{"formula": "Cd₅ZnS₅Se", "sg": "P2", "xc": "LDA", "effective mass of electrons [m₀]": 0.09}
{"formula": "ScAl₂N₃", "sg": "P6₃mc", "xc": "r2SCAN", "effective mass of electrons [m₀]": 0.90}
{"formula": "Ga2AlAs3", "sg": "P3m1", "case": "-1.5% biaxial strain in the (0001) plane", "xc": "PBEsol", "effective mass of electrons [m₀]": 0.06}
{"formula": "ScBN₂", "sg": "Cm", "xc": "rev-vdW-DF2", "effective mass of electrons [m₀]": 0.82}
{"formula": "MnO₂ (manganese dioxide)", "sg": "P4₂nm", "case": "at 4 GPa", "xc": "r²SCAN+rVV10", "effective mass of electrons [m₀]": 1.23}
{"formula": "MgCdAl₄O₈", "sg": "F4̄3m", "case": "constrained to the MgZnAl₄O₈ lattice", "xc": "PBE", "effective mass of electrons [m₀]": 0.37}
{"formula": "InGaSe₂", "sg": "P6₃mc", "xc": "r²SCAN+rVV10", "effective mass of electrons [m₀]": 0.12}
{"formula": "AlGaN2", "sg": "P3m1", "xc": "PBEsol", "effective mass of electrons [m₀]": 0.23}